DFT results

Crystal & Space group & Theory & Result \\
\hline
SiGe3O8 & P1 & r²SCAN & mean distance from Si to its 4 nearest neighbours 1.620 Å \\
Mg$_2$Si$_2$PSb$_3$ & C2 & r²SCAN & mean distance from Si to its 4 nearest neighbours 2.506 Å \\
Sn5GeSiC3 & Cm & r²SCAN & mean distance from Si to its 4 nearest neighbours 2.546 Å; mean distance from C to its 4 nearest neighbours 2.232 Å \\
Ca$_2$SiGe$_3$O$_{10}$ & P$\bar{1}$ & r²SCAN & mean distance from Si to its 4 nearest neighbours 1.779 Å \\
Ca$_2$Mg$_2$SiGe$_5$ & Pm & r²SCAN & mean distance from Si to its 4 nearest neighbours 2.496 Å; mean distance from Ge to its 4 nearest neighbours 2.575 Å \\
SrPtSiGe$_2$ & Fmm2 & r²SCAN & mean distance from Si to its 4 nearest neighbours 2.577 Å \\
ordered Sn$_{0.25}$Si$_{0.75}$O$_2$ & P1 & PBEsol & mean distance from Si to its 4 nearest neighbours 1.626 Å \\
SrNiRuSiGe & C2221 & r²SCAN & mean distance from Si to its 4 nearest neighbours 2.318 Å \\